Simulation summary

* the reaction CHC* + O* → C2* + OH* on Mo(110): RPBE//rev-vdW-DF2 (remark: not checked against measurements) reaction energy for separately adsorbed reactants and products 1.01 eV
* methylated a-SiO2 (SiOCH model) with 2.8 Si-CH3 and 1.4 OH per nm², reaction O-H* + Ge2H6 → O-GeH2(GeH3)* + H2, 1.45 nm² cell: ωB97M-V//r2SCAN+rVV10 (remark: not checked against measurements; one patch of a glass that a learned potential made; the slab may have a lower form) reaction energy before product desorption, relative to the separated reactants -0.47 eV, ΔEr for non-interacting reactants going to non-interacting products -0.41 eV, gaseous product desorption energy 0.07 eV
* dissociation of adsorbed CHCCCH into adsorbed CHCCC and H on Ru(10-15): r2SCAN+rVV10//rev-vdW-DF2 (remark: not checked against measurements) reaction energy for separately adsorbed reactants and products -0.12 eV